[HSE06 hybrid DFT] Y2CuNi3Ge4 [P-4m2], V_{Ge}^{×} (site 1 of 3), calculated in a cell of 30 atoms: density of states N(E) averaged over approximately E_F ± 0.4 eV = 0.371 states/eV per atom